Q: What does r2SCAN+rVV10 give for the reaction Si-H* + BCl3 → Si-Cl* + BHCl2 (ligand's swap with surface hydrogen) on dimerized silicon (100)-(2×1) with one Si–H bond per dimer atom (1.18 nm² cell) (remark: not checked against measurements)?
A: The E_act (adsorbed reactants → TS) is 0.64 eV, the transition-state energy relative to the separated reactants is 0.37 eV, the reverse barrier from the adsorbed products is 0.69 eV and the overall barrier for reaction and desorption, taken as the largest uphill energy difference from any earlier to any later state is 0.64 eV.